DFT results

Task: estimate the r2SCAN result for HoO(OH) in Pmn2_1.
Answer: ΔE_f -2.86 eV atom⁻¹

Q: What does PBE give for Nd3Ni2CuGa3 in P-62m?
A: The ΔE_f is -0.51 eV atom⁻¹.

Q: What does PBE give for Zr3Co3Ga2Si in Amm2?
A: The ΔE_f is -0.63 eV atom⁻¹.

Q: What does PBE0 give for CaHfF6 in Fm-3m?
A: The ΔE_f is -4.06 eV atom⁻¹.

Task: estimate the HSE06 result for MgGeP2 in Pmc2_1.
Answer: ΔE_f -0.35 eV atom⁻¹

Q: What does PBE give for NdBO3 in Pnma?
A: The ΔE_f is -3.02 eV atom⁻¹.

Q: What does r2SCAN+rVV10 give for Na4ClF5 in R-3m?
A: The ΔE_f is -2.48 eV atom⁻¹.

Q: What does r2SCAN+rVV10 give for ordered Cs0.5K0.5PtTe2 in Cm?
A: The ΔE_f is -0.69 eV atom⁻¹.

Q: What does r2SCAN give for CsZnAsSe4 in I222?
A: The ΔE_f is -0.64 eV atom⁻¹.

Task: estimate the PBEsol result for Ba2LaNbO6 in C2/m.
Answer: ΔE_f -3.10 eV atom⁻¹

Task: estimate the HSEsol result for Hg2MoSe2 in P-3m1.
Answer: ΔE_f -0.45 eV atom⁻¹

Task: estimate the PBE result for Ti4Nb3Ga in R-3m.
Answer: ΔE_f -0.08 eV atom⁻¹

Q: What does r2SCAN+U+rVV10 give for Cs2LiMoCl6 in P-3m1?
A: The ΔE_f is -1.95 eV atom⁻¹.

Q: What does PBE give for Rb4KMnS4 in C2/c?
A: The ΔE_f is -0.99 eV atom⁻¹.

Task: estimate the r2SCAN result for Rb3GdO3 in Cmce.
Answer: ΔE_f -2.07 eV atom⁻¹

Task: estimate the r2SCAN result for CaN in C2/m.
Answer: ΔE_f -0.86 eV atom⁻¹

Task: estimate the r2SCAN result for BaHg2F6 in P-6.
Answer: ΔE_f -2.43 eV atom⁻¹

Task: estimate the r2SCAN+rVV10 result for Hg4B6O11 in Cm.
Answer: ΔE_f -1.92 eV atom⁻¹

Task: estimate the r2SCAN+rVV10 result for SrInAlAs2 in P-3m1.
Answer: ΔE_f -0.80 eV atom⁻¹

Task: estimate the r2SCAN result for Fe3Zn in Fm-3m.
Answer: ΔE_f 0.04 eV atom⁻¹

Q: What does PBE give for LuSI in Pmmn?
A: The ΔE_f is -1.76 eV atom⁻¹.

Task: estimate the r2SCAN+U result for BeCoCl4 in I-4.
Answer: ΔE_f -1.33 eV atom⁻¹

Q: What does r2SCAN give for Al2SiCN2 in Cmc21?
A: The ΔE_f is -1.15 eV atom⁻¹.

Task: estimate the r2SCAN result for TaMo4Sn4 in I4/m.
Answer: ΔE_f 0.13 eV atom⁻¹

Task: estimate the HSEsol result for Ba2Cd2Sb3 in C2/m.
Answer: ΔE_f -0.84 eV atom⁻¹

Task: estimate the r2SCAN result for FeNiSi2 in P2_1.
Answer: ΔE_f -0.38 eV atom⁻¹

Q: What does r2SCAN give for EuAu6Si3 in Cmmm?
A: The ΔE_f is -0.30 eV atom⁻¹.

Task: estimate the r2SCAN result for Mg5PbBi2 in R3m.
Answer: ΔE_f -0.21 eV atom⁻¹

Task: estimate the r2SCAN+D4 result for PBr2Cl in P212121.
Answer: ΔE_f -0.55 eV atom⁻¹

Task: estimate the r2SCAN+rVV10 result for LiMn4AsTe3 in Pmmn.
Answer: ΔE_f -0.54 eV atom⁻¹

Q: What does r2SCAN give for LiAlF4 in Cmcm?
A: The ΔE_f is -3.60 eV atom⁻¹.

Q: What does r2SCAN give for TaTc2Si in Cmcm?
A: The ΔE_f is -0.52 eV atom⁻¹.